First-principles data

compound; symmetry; method; remark; excess enthalpy over a mechanical mixture of P4/mmm NaAgC2 and P4/mmm NaAuC2 [meV per atom]
Na3AgAu2C6; C2/m; DFT-HSE06; doubtful: it includes the strain energy of another functional's geometry; -2.076